{"formula": "gas-phase dissociation HfCl4(SMe2) → HfCl3(SMe2) + Cl", "xc": "PBE0-D3(BJ)//ωB97X-D3(BJ)", "remark": "not checked against measurements", "bond dissociation energy at 0 K [eV]": 5.06}